monoclinic HfO$_2$ (P2$_1$/c), F–vacancy defect pair (F$_\text{O}$–v$_\text{O}$), 3-fold Hf-coordinated O site (mean distance 2.08 Å) and 3-fold Hf-coordinated O site (mean distance 2.08 Å), total magnetic moment 1 μB for q = +2 and 0 μB for q = +1, metastable configuration for q = +1 by DD-r2SCAN (remark: the pair isn't bound at some charges; such barriers missed their lab check, and real ones can be far lower) -> classical thermal barrier for electron capture from the 1D configuration-coordinate model, starting charge state +2 0.36 eV, Marcus barrier for electron capture in charge state +2 0.26 eV